At the PBEsol level, RbTiTe2 (R-3m, rhombohedral) (remark: the magnetic order is undecided) shows a maximum atomic magnetic moment μ_max of 0.84 μ_B, a magnetization of 0.00 T, a modulus of the electron spin polarization P(EF) of 0.00 % and an energy of the lowest non-ferromagnetic order relative to the ferromagnetic state of -1 meV per magnetic atom.

At the r2SCAN level, WCo3Ni2 (P-62m) (remark: the magnetic order is undecided) shows a maximum atomic magnetic moment μ_max of 1.73 μ_B, a magnetization of 0.87 T, a modulus of the electron spin polarization P(EF) of 31 % and an energy of the lowest non-ferromagnetic order relative to the ferromagnetic state of 3 meV per magnetic atom.

According to r2SCANh, NaPb14GdTe24 (P1, triclinic) has a maximum atomic magnetic moment μ_max of 7.09 μ_B and a magnetization of 0.06 T.

At the r2SCAN level, CaYSc2SiAs (P4/nmm, tetragonal) (remark: the magnetic order is undecided) shows a maximum atomic magnetic moment μ_max of 0.36 μ_B, a magnetization of 0.13 T, a modulus of the electron spin polarization P(EF) of 31 % and an energy of the lowest non-ferromagnetic order relative to the ferromagnetic state of 0.0 meV per magnetic atom.

At the r2SCAN level, Fe2Pt (P4/mmm, tetragonal) shows a maximum atomic magnetic moment μ_max of 3.21 μ_B, a magnetization of 1.86 T, a modulus of the electron spin polarization P(EF) of 64 % and an energy of the lowest non-ferromagnetic order relative to the ferromagnetic state of 8 meV per magnetic atom.

According to r2SCAN, Ta2MnCo3 (P63/mmc) has a maximum atomic magnetic moment μ_max of 2.66 μ_B, a magnetization of 0.00 T, a modulus of the electron spin polarization P(EF) of 0.00 % and an energy of the lowest non-ferromagnetic order relative to the ferromagnetic state of -27.2 meV per magnetic atom.

According to r2SCAN, Sr15Ag4O24 (P2) has a maximum atomic magnetic moment μ_max of 0.28 μ_B, a magnetization of 0.00 T and an energy of the lowest non-ferromagnetic order relative to the ferromagnetic state of -3 meV per magnetic atom.

According to r2SCAN, IrCu3 (I4_132, cubic) (remark: the magnetic order is undecided) has a maximum atomic magnetic moment μ_max of 0.30 μ_B, a magnetization of 0.08 T, a modulus of the electron spin polarization P(EF) of 2 % and an energy of the lowest non-ferromagnetic order relative to the ferromagnetic state of 2 meV per magnetic atom.

At the r2SCAN+U level, Na2Ca6Mn8Si15H3O42(BO3) (P1) shows a maximum atomic magnetic moment μ_max of 4.24 μ_B, a magnetization of 0.00 T and an energy of the lowest non-ferromagnetic order relative to the ferromagnetic state of -11 meV per magnetic atom.

According to r2SCAN, ZnMnN2 (P1, triclinic) has a maximum atomic magnetic moment μ_max of 3.04 μ_B, a magnetization of 0.00 T, a modulus of the electron spin polarization P(EF) of 0.00 % and an energy of the lowest non-ferromagnetic order relative to the ferromagnetic state of -17 meV per magnetic atom.

At the r2SCAN level, Ag3Cr2O8 (P2_1/c, monoclinic) shows a maximum atomic magnetic moment μ_max of 0.36 μ_B, a magnetization of 0.00 T and an energy of the lowest non-ferromagnetic order relative to the ferromagnetic state of -9 meV per magnetic atom.

According to r2SCANh, Ca8Ni15SiO24(O2)8 (Pm, monoclinic) (remark: the magnetic order is undecided) has a maximum atomic magnetic moment μ_max of 1.62 μ_B, a magnetization of 0.03 T and an energy of the lowest non-ferromagnetic order relative to the ferromagnetic state of -15 meV per magnetic atom.